{"formula": "orthorhombic ZnSiN2", "sg": "Pna21", "case": "-1% biaxial strain in the (001) plane", "xc": "DFT (PBEsol)", "remark": "without LO-TO splitting", "highest Γ-point phonon frequency [cm^-1]": 931}
{"formula": "Zr2TiPd2In3 intermetallic", "sg": "Amm2", "xc": "DFT (PBEsol)", "mean atomic volume [Å³/atom]": 19.2}